DFT results

WC gives cubic IrAl$_2$ in Fm$\bar{3}$m, #225 a lowest q = 0 optical phonon frequency ν$_{opt}$ (minus sign if imaginary) of 245.2 cm⁻¹.

DFT-PBEsol gives α-LiMgP a lowest q = 0 optical phonon frequency ν$_{opt}$ (minus sign if imaginary) of 307.2 cm⁻¹, an average electronic part of the relative permittivity of 7.017, a polarization-averaged long-wavelength refractive index of 2.649 and an optical birefringence (extraordinary minus ordinary) of 0.000.

CHGNet 0.3.0+D3(BJ) (machine-learned potential) predicts that CdZnTe2 in P3m1 has a lowest q = 0 optical phonon frequency ν$_{opt}$ (minus sign if imaginary) of 16.01 cm⁻¹.

DFT-PBE predicts that CsCl-type RuAl (+1.2% uniaxial strain along [001]) has a lowest q = 0 optical phonon frequency ν$_{opt}$ (minus sign if imaginary) of 305.1 cm⁻¹.

PBE+D3(BJ) predicts that trigonal HfSSe in P3m1, #156 (+1% biaxial strain in the (0001) plane) has a lowest q = 0 optical phonon frequency ν$_{opt}$ (minus sign if imaginary) of 108.0 cm⁻¹.

PET-OMat-S (machine-learned potential) gives rhombohedral ordered Sn$_{0.125}$Si$_{0.875}$ in R3, #146 (at 4.5 GPa) a lowest q = 0 optical phonon frequency ν$_{opt}$ (minus sign if imaginary) of 74.98 cm⁻¹.

RPBE predicts that rhombohedral GeS in R3m, #160 (-1.5% biaxial strain in the (0001) plane) (remark: doubtful: it relaxed to a cell whose proportions differ from the given one's by over 8%) has a lowest q = 0 optical phonon frequency ν$_{opt}$ (minus sign if imaginary) of 154.3 cm⁻¹.

SevenNet-0 (machine-learned potential) predicts that orthorhombic MoCoCu$_2$ in Amm2, #38 has a lowest q = 0 optical phonon frequency ν$_{opt}$ (minus sign if imaginary) of 76.74 cm⁻¹.

EAM (force field) gives L12 Pd$_3$Au (+2% biaxial strain in the (110) plane, other dimensions held) a lowest q = 0 optical phonon frequency ν$_{opt}$ (minus sign if imaginary) of 97.54 cm⁻¹.

DFT-PBE predicts that cubic perovskite BaTiO$_3$ (+1% biaxial strain in the (001) plane) has a lowest q = 0 optical phonon frequency ν$_{opt}$ (minus sign if imaginary) of -284.5 cm⁻¹.

DFT-PBE gives cubic Na$_3$SbSe$_4$ a lowest q = 0 optical phonon frequency ν$_{opt}$ (minus sign if imaginary) of 57.48 cm⁻¹ and an optical birefringence (extraordinary minus ordinary) of 0.000.

PET-OMat-S (machine-learned potential) predicts that Au3AgSb in P2/m has a lowest q = 0 optical phonon frequency ν$_{opt}$ (minus sign if imaginary) of 16.04 cm⁻¹.

SevenNet-l3i5 (machine-learned potential) gives rhombohedral Nb$_2$CoNiSi$_2$ in R$\bar{3}$m, #166 a lowest q = 0 optical phonon frequency ν$_{opt}$ (minus sign if imaginary) of 115.7 cm⁻¹.

PET-OMat-S (machine-learned potential) gives Li3Hf2Ir3B in R3m a lowest q = 0 optical phonon frequency ν$_{opt}$ (minus sign if imaginary) of 70.61 cm⁻¹.

DFT-PBE gives Ga2PSb in P3m1 (on the lattice of Al2PSb) a lowest q = 0 optical phonon frequency ν$_{opt}$ (minus sign if imaginary) of 48.76 cm⁻¹.

MACE-MPA-0 (machine-learned potential) gives trigonal ZnSiN$_2$ in P3m1, #156 (at 3 GPa) a lowest q = 0 optical phonon frequency ν$_{opt}$ (minus sign if imaginary) of 160.8 cm⁻¹.

rev-vdW-DF2 predicts that hexagonal HfSe$_2$ in P6$_3$/mmc, #194 has a lowest q = 0 optical phonon frequency ν$_{opt}$ (minus sign if imaginary) of 17.11 cm⁻¹.

DFT-PBEsol predicts that a 2D slab of MoSSe has a lowest q = 0 optical phonon frequency ν$_{opt}$ (minus sign if imaginary) of 207.1 cm⁻¹.

DFT-PBEsol predicts that hexagonal GeTiO$_4$ in P6$_3$mc, #186 has a lowest q = 0 optical phonon frequency ν$_{opt}$ (minus sign if imaginary) of -50.23 cm⁻¹, an average electronic part of the relative permittivity of 2.652, a polarization-averaged long-wavelength refractive index of 1.628 and an optical birefringence (extraordinary minus ordinary) of 0.003.

PET-OMat-S (machine-learned potential) predicts that orthorhombic HfZrNb$_2$O$_8$ in Pmm2, #25 has a lowest q = 0 optical phonon frequency ν$_{opt}$ (minus sign if imaginary) of 85.52 cm⁻¹.

DFT-PBE predicts that tetragonal LuYSc$_2$O$_6$ in P4/mmm, #123 has a lowest q = 0 optical phonon frequency ν$_{opt}$ (minus sign if imaginary) of -223.1 cm⁻¹.

PET-OMAD-S+D3(BJ) (machine-learned potential) predicts that CaMg7Si4 in P-43m has a lowest q = 0 optical phonon frequency ν$_{opt}$ (minus sign if imaginary) of 142.6 cm⁻¹.

rev-vdW-DF2 gives B20 CoSi in P213 a lowest q = 0 optical phonon frequency ν$_{opt}$ (minus sign if imaginary) of 183.0 cm⁻¹.

DFT (LDA) predicts that rhombohedral ordered PbS$_{0.5}$Se$_{0.5}$ in R$\bar{3}$m, #166 (at 4.5 GPa) has a lowest q = 0 optical phonon frequency ν$_{opt}$ (minus sign if imaginary) of 69.49 cm⁻¹.

DFT-PBEsol predicts that trigonal YScInN$_3$ in P3m1, #156 (-2% uniaxial strain along [0001]) has a lowest q = 0 optical phonon frequency ν$_{opt}$ (minus sign if imaginary) of 111.7 cm⁻¹, an average electronic part of the relative permittivity of 9.364, a polarization-averaged long-wavelength refractive index of 3.060 and an optical birefringence (extraordinary minus ordinary) of -0.104.

BLYP gives trigonal Sn$_2$GeSeTe$_2$ in P$\bar{3}$m1, #164 a lowest q = 0 optical phonon frequency ν$_{opt}$ (minus sign if imaginary) of -80.36 cm⁻¹.

DFT-PBEsol predicts that stannite-type Cu$_2$ZnGeTe$_4$ (+1.5% uniaxial strain along [001]) has a lowest q = 0 optical phonon frequency ν$_{opt}$ (minus sign if imaginary) of 52.09 cm⁻¹.

DFT-PBEsol gives a 2D slab of ordered Hf$_{0.5}$Ti$_{0.5}$Se$_2$ (on the lattice of HfZrSe4) a lowest q = 0 optical phonon frequency ν$_{opt}$ (minus sign if imaginary) of -131.1 cm⁻¹.

PET-MAD-S 1.6 (machine-learned potential) gives orthorhombic Ga$_2$AlP$_2$Sb in Imm2, #44 a lowest q = 0 optical phonon frequency ν$_{opt}$ (minus sign if imaginary) of 73.77 cm⁻¹.

SevenNet-l3i5 (machine-learned potential) predicts that tetragonal PbGe$_3$ in P$\bar{4}$m2, #115 has a lowest q = 0 optical phonon frequency ν$_{opt}$ (minus sign if imaginary) of 51.84 cm⁻¹.

DFT (LDA) predicts that Be3MgO4 in Pm has a lowest q = 0 optical phonon frequency ν$_{opt}$ (minus sign if imaginary) of 213.4 cm⁻¹.

MACE-MPA-0 (machine-learned potential) gives RuTiSi4 in R-3m a lowest q = 0 optical phonon frequency ν$_{opt}$ (minus sign if imaginary) of 111.4 cm⁻¹.